First-principles data

Compound, Case, Functional, Remark, Mean effective coordination number CN_eff for cation plane 3 from the top surface and its counterpart from the bottom surface
a free-standing (100) film of 8 cation layers cut from tetragonal (P42/nmc) Hf0.5Zr0.5O2, "indexed on a 3.6 × 3.6 × 5.2 Å cell, Hf and Zr in alternate planes, bare", r²SCAN+rVV10, not checked against measurements; it may have no barrier to the lower form; only metastable, 7.1